{"formula": "clean (0001) surface of ruthenium", "case": "reaction Hf(NMe2)4 → C8H23HfN4* + H* (by C-H scission; Hf(NMe2)4 = tetrakis(dimethylamido)hafnium) at a full inhibitor layer of trichloro(propyl)silane (bound by Si(nPr)Cl3 → SiC3H7Cl* + 2 Cl*; 1.3 per nm²), less one molecule per cell,, at a gas pressure of 10 Pa, in a 1.57 nm² simulation cell", "xc": "transition-state theory on optB88-vdW//r2SCAN+rVV10", "remark": "not checked against measurements; the inhibitors move aside, over an unknown barrier; with estimated vibrations", "Arrhenius activation energy of the reaction from the adsorbed state at 250 °C [eV]": 0.53, "log10(k/s⁻¹) from the adsorbed state at 250 °C": 8.0, "log10 of the reverse rate constant in s⁻¹ at 250 °C": 5.1, "log10 of the reaction probability per impingement at T = 250 °C": 0.0}
{"formula": "amorphous TiO2 with 4.1 OH/nm²", "case": "reaction O-H* + MoO2(acac)2 → O-MoO2(acac)* + Hacac (MoO2(acac)2 = bis(acetylacetonato)dioxomolybdenum), at a gas pressure of 10 Pa, in a 1.46 nm² simulation cell", "xc": "transition-state theory on ωB97M-V//r2SCAN+rVV10", "remark": "r2SCAN+rVV10 missed its lab check on sticking probabilities; a lower path may exist; a lower, reacted state exists; one patch of a glass that a learned potential made; the saddle may be that of another motion; with estimated vibrations", "Arrhenius activation energy of the reaction from the adsorbed state at 250 °C [eV]": 0.87, "log10(k/s⁻¹) from the adsorbed state at 250 °C": 4.6, "log10 of the reverse rate constant in s⁻¹ at 250 °C": 5.8, "log10 of the reaction probability per impingement at T = 250 °C": -0.6}
{"formula": "amorphous HfO2 with 6.7 OH/nm²", "case": "reaction O-H* + HfCp(OMe)3 → O-Hf(C5H5)(OMe)2* + MeOH (HfCp(OMe)3 = (cyclopentadienyl)trimethoxohafnium) at a full inhibitor layer of bis(dimethylamino)dimethylsilane (bound by SiMe2(NMe2)2 + H* → SiC4H12N* + C2H7N; 1.7 per nm²), less one molecule per cell,, at a gas pressure of 10 Pa, in a 1.19 nm² simulation cell", "xc": "transition-state theory on rev-vdW-DF2//r2SCAN+rVV10", "remark": "not checked against measurements; one patch of a glass that a learned potential made; with estimated vibrations", "Arrhenius activation energy of the reaction from the adsorbed state at 250 °C [eV]": 0.42, "log10(k/s⁻¹) from the adsorbed state at 250 °C": 9.0, "log10 of the reverse rate constant in s⁻¹ at 250 °C": 13.0, "log10 of the reaction probability per impingement at T = 250 °C": -0.8}
{"formula": "methylated amorphous SiO2 with 2.8 Si-CH3/nm² and 1.4 OH/nm² (model of SiOCH)", "case": "reaction O-H* + Ru(tmm)(CO)3 → O-Ru(CO)3(tmm·H)* (Ru(tmm)(CO)3 = tricarbonyl(trimethylenemethane)ruthenium) at a full inhibitor layer of pivalic acid (bound by tBuCOOH + OH* → C5H9O2* + H2O; 0.7 per nm²), at a gas pressure of 10 Pa, in a 1.45 nm² simulation cell", "xc": "transition-state theory on optB88-vdW//r2SCAN+rVV10", "remark": "not checked against measurements; one patch of a glass that a learned potential made; the slab may have a lower form; with estimated vibrations", "Arrhenius activation energy of the reaction from the adsorbed state at 250 °C [eV]": 1.38, "log10(k/s⁻¹) from the adsorbed state at 250 °C": -0.2, "log10 of the reverse rate constant in s⁻¹ at 250 °C": 3.7, "log10 of the site-normalized forward reaction rate in s⁻¹ at 250 °C, treating the reaction as irreversible": -7.4}
{"formula": "clean (110) surface of tungsten", "case": "reaction HfCp(NMe2)3 → C11H22HfN3* + H* (by C-H scission; HfCp(NMe2)3 = (cyclopentadienyl)tris(dimethylamido)hafnium) at a full inhibitor layer of acetic acid (bound by AcOH → C2H3O2* + ½ H2; 7.4 per nm²), at a gas pressure of 10 Pa, in a 1.48 nm² simulation cell", "xc": "transition-state theory on r2SCAN+rVV10", "remark": "not checked against measurements; from a constrained structure, not a true saddle; the inhibitors move aside, over an unknown barrier; with estimated vibrations", "Arrhenius activation energy of the reaction from the adsorbed state at 250 °C [eV]": 3.91, "log10(A / s⁻¹) for the reaction from the adsorbed state at 250 °C": 8.2, "log10(k/s⁻¹) from the adsorbed state at 250 °C": -29.5, "log10 of the reaction probability per impingement at T = 250 °C": -43.8}
{"formula": "clean (111) surface of copper", "case": "reaction RuO4 → RuO3* + O* at a full inhibitor layer of pivalic acid (bound by tBuCOOH → C5H9O2* + ½ H2; 3.4 per nm²), less one molecule per cell,, at a gas pressure of 10 Pa, in a 1.48 nm² simulation cell", "xc": "transition-state theory on r2SCAN+rVV10", "remark": "not checked against measurements; the inhibitors move aside, over an unknown barrier; with estimated vibrations", "Arrhenius activation energy of the reaction from the adsorbed state at 250 °C [eV]": 0.91, "log10(A / s⁻¹) for the reaction from the adsorbed state at 250 °C": 13.2, "log10(k/s⁻¹) from the adsorbed state at 250 °C": 4.4, "log10 of the reverse rate constant in s⁻¹ at 250 °C": 10.4, "log10 of the site-normalized forward reaction rate in s⁻¹ at 250 °C, treating the reaction as irreversible": 4.0}
{"formula": "bare TiN(100)", "case": "reaction [C4H7O]* + Ru(PhEt)(Et-chd) → [C4H7O]Ru(PhEt)* + Et-chd (Ru(PhEt)(Et-chd) = (1-ethyl-1,4-cyclohexadiene)(ethylbenzene)ruthenium) at a full inhibitor layer of butanal (bound by butanal → C4H7O* + ½ H2; 5.6 per nm²), 1.78 nm² cell, gas at 10 Pa", "xc": "transition-state theory on rev-vdW-DF2//r2SCAN+rVV10", "remark": "not checked against measurements; from a constrained structure, not a true saddle; its electronic state is in doubt; with estimated vibrations", "Arrhenius activation energy of the reaction from the adsorbed state at 250 °C [eV]": 5.32, "log10(k/s⁻¹) from the adsorbed state at 250 °C": -37.4}
{"formula": "amorphous Al2O3 with 7.2 OH/nm²", "case": "reaction O-H* + MoO2Cl2 → O-MoO2Cl* + HCl at a full inhibitor layer of tris(dimethylamino)(methyl)silane (bound by SiMe(NMe2)3 + H* → SiC5H15N2* + C2H7N; 1.8 per nm²), at a gas pressure of 10 Pa, in a 1.11 nm² simulation cell", "xc": "transition-state theory on rev-vdW-DF2//r2SCAN+rVV10", "remark": "not checked against measurements; one patch of a glass that a learned potential made; other bonds change too; the slab has a lower form; with estimated vibrations", "Arrhenius activation energy of the reaction from the adsorbed state at 400 °C [eV]": 1.17, "log10(k/s⁻¹) from the adsorbed state at 400 °C": 4.4, "log10 of the reverse rate constant in s⁻¹ at 400 °C": 9.9, "log10 of the reaction probability per impingement at T = 400 °C": -6.2}
{"formula": "β-Si3N4(0001) with 6.0 × 10¹⁴ cm⁻² OH and 6.0 × 10¹⁴ cm⁻² NH", "case": "reaction O-H* + HfCpCl3 → O-Hf(C5H5)Cl2* + HCl (HfCpCl3 = trichloro(cyclopentadienyl)hafnium), at a gas pressure of 10 Pa, in a 1.50 nm² simulation cell", "xc": "transition-state theory on HSE06-D3(BJ)//r2SCAN+rVV10", "remark": "r2SCAN+rVV10 missed its lab check on sticking probabilities; includes a surface proton's move; the slab has a lower form", "Arrhenius activation energy of the reaction from the adsorbed state at 250 °C [eV]": 1.03, "log10(k/s⁻¹) from the adsorbed state at 250 °C": 3.2}
{"formula": "clean (0001) surface of cobalt", "case": "reaction Ru(tmm)(CO)3 → C7H5O3Ru* + H* (by C-H scission; Ru(tmm)(CO)3 = tricarbonyl(trimethylenemethane)ruthenium) at a full inhibitor layer of acetylacetone (enol) (bound by Hacac → C5H7O2* + ½ H2; 2.7 per nm²), at a gas pressure of 10 Pa, in a 1.47 nm² simulation cell", "xc": "transition-state theory on optB88-vdW//r2SCAN+rVV10", "remark": "not checked against measurements; an unconfirmed saddle; the inhibitors move aside, over an unknown barrier; the top may be a constrained point on the way into the layer; with estimated vibrations", "Arrhenius activation energy of the reaction from the adsorbed state at 250 °C [eV]": 1.56, "log10(k/s⁻¹) from the adsorbed state at 250 °C": -2.8, "log10 of the reverse rate constant in s⁻¹ at 250 °C": 9.3, "log10 of the reaction probability per impingement at T = 250 °C": -18.0}
{"formula": "bare Ir(111)", "case": "reaction aniline → NHPh* + H* (by N-H scission), 1.02 nm² cell, gas at 10 Pa", "xc": "transition-state theory on r2SCAN+rVV10", "remark": "this method missed its lab check on sticking probabilities", "Arrhenius activation energy of the reaction from the adsorbed state at 250 °C [eV]": 0.87, "log10(A / s⁻¹) for the reaction from the adsorbed state at 250 °C": 13.2, "log10(k/s⁻¹) from the adsorbed state at 250 °C": 4.9, "log10 of the reverse rate constant in s⁻¹ at 250 °C": 8.9, "log10 of the reaction probability per impingement at T = 250 °C": 0.0}
{"formula": "clean (110) surface of molybdenum", "case": "reaction C7H5O* + H2 → benzaldehyde + H* at a full inhibitor layer of benzaldehyde (bound by benzaldehyde → C7H5O* + ½ H2; 2.0 per nm²), at a gas pressure of 10 Pa, in a 1.54 nm² simulation cell", "xc": "transition-state theory on r2SCAN+rVV10", "remark": "this method missed its lab check on layers' densities and losses; a barrierless path may exist; the saddle covers only part of the step; the saddle may be that of another motion; the top comes before the co-reactant splits", "Arrhenius activation energy of the reaction from the adsorbed state at 250 °C [eV]": 0.30, "log10(A / s⁻¹) for the reaction from the adsorbed state at 250 °C": 14.2, "log10(k/s⁻¹) from the adsorbed state at 250 °C": 11.4, "log10 of the reverse rate constant in s⁻¹ at 250 °C": 4.9, "log10 of the reaction probability per impingement at T = 250 °C": -25.5}